First-principles data

molybdenum ruthenium germanide (MoRuGe) [#187], (11-20) facet, 10.5 Å film
functional: r2SCAN+D3(BJ)+SOC
calculated E_gap: 0.0 eV

ordered InP0.5Sb0.5 [#122]
functional: HSE06
calculated E_gap: 0.7 eV